DFT results

We ran PET-OMAD-S (machine-learned potential) on SZr2 (P-3m1) and found that its shear modulus (Hill average) is 51.61 GPa, its Young's modulus (Hill average) is 134.8 GPa, its elastic constant C11 is 188.2 GPa, its elastic constant C12 is 59.40 GPa, its elastic constant C13 is 89.15 GPa and its elastic constant C33 is 199.6 GPa.